1. HfNi6Ga (P4/mmm): HSE06 hybrid DFT density of states within about 0.2 eV of the Fermi energy 0.495 states/eV per atom
2. CuCdInS3 (Cm): HSE06 hybrid DFT calculated minimum direct band gap 1.130 eV